First-principles data

C6 Ti5 V1 (C2/m) was studied in r²SCAN, where its d_min(C–first shell) equals 2.120 Å and its largest C–ligand distance in the first coordination shell equals 2.178 Å. Within r2SCAN+D3(BJ), C₁₆H₆Cl₂N₄ (P2₁/c) is found to have a d_min(C–first shell) of 1.081 Å and a largest C–ligand distance in the first coordination shell of 1.493 Å.